First-principles data

formula	functional	remark	ideal work of separation (W_sep) [J/m2]
δ-NbN (100)/ErNiSb (100)	r²SCAN+rVV10	this method failed a lab check: work of separation	1.87